| formula | functional | remark | static dielectric constant |
|---|---|---|---|
| Si–As–Se glass (38 at.% Si, 29 at.% As and 33 at.% Se) | r2SCAN | a learned potential made the glass | 9.233 |
| ZrHfYTiOx glass (Zr:Hf:Y:Ti = 47:29:19:5) | r2SCAN | a learned potential made the glass | 22.332 |
| HfLaAlOx glass (Hf:La:Al = 60:35:5) | r2SCAN | a learned potential made the glass | 20.792 |
| TiSiNbOx glass (Ti:Si:Nb = 84:9:7) | r2SCAN | a learned potential made the glass | 26.695 |
| Ge–Te–Se glass (36 at.% Ge, 39 at.% Te and 25 at.% Se) | r2SCAN | a learned potential made the glass | 19.891 |
| HfBaAlTaOx glass (Hf:Ba:Al:Ta = 51:17:16:16) | r2SCAN | a learned potential made the glass | 15.267 |
| Sb–Se glass (5 at.% Sb and 95 at.% Se) | r2SCAN | a learned potential made the glass | 9.170 |
| amorphous Al61Hf20Zr10Sr9 oxide | r2SCAN | a learned potential made the glass | 12.289 |
| Hf-Al-Si-O-N glass (cation ratio Hf:Al:Si = 61:22:17, N/(N+O) = 0.38) | r2SCAN | a learned potential made the glass | 16.771 |
| SiCaOx glass (Si:Ca = 76:24) | r2SCAN | a learned potential made the glass | 5.891 |
| amorphous Sb26Ge8S66 | r2SCAN | a learned potential made the glass | 13.531 |
| Ge–Te–S glass (36 at.% Ge, 28 at.% Te and 36 at.% S) | r2SCAN | a learned potential made the glass | 12.475 |
| amorphous Zn42Ge25In17Al16 oxide | r2SCAN | a learned potential made the glass | 11.954 |
| BCaOx glass (B:Ca = 64:36) | r2SCAN | a learned potential made the glass | 7.819 |
| TaPbOx glass (Ta:Pb = 58:42) | r2SCAN | a learned potential made the glass | 23.349 |
| AlNbTeOx glass (Al:Nb:Te = 38:11:51) | r2SCAN | a learned potential made the glass | 14.793 |
| LaHfSiOx glass (La:Hf:Si = 62:31:7) | r2SCAN | a learned potential made the glass | 24.123 |
| amorphous Al50Hf25La20Si5 oxide | r2SCAN | a learned potential made the glass | 13.596 |
| ZnAlOx glass (Zn:Al = 66:34) | r2SCAN | a learned potential made the glass | 10.855 |
| hafnium zirconium titanium oxide glass (Zr/(Hf+Zr+Ti) = 0.34, Ti/(Hf+Zr+Ti) = 0.08) | r2SCAN | a learned potential made the glass | 20.292 |
| ZnGaOx glass (Zn:Ga = 66:34) | r2SCAN | a learned potential made the glass | 11.847 |
| hafnium titanium silicon oxide glass (Ti/(Hf+Ti+Si) = 0.18, Si/(Hf+Ti+Si) = 0.08) | r2SCAN | a learned potential made the glass | 16.291 |
| amorphous As31Se69 | r2SCAN | a learned potential made the glass | 10.641 |
| Hf-Al-Y-La-O-N glass (cation ratio Hf:Al:Y:La = 43:31:15:11, N/(N+O) = 0.24) | r2SCAN | a learned potential made the glass | 18.088 |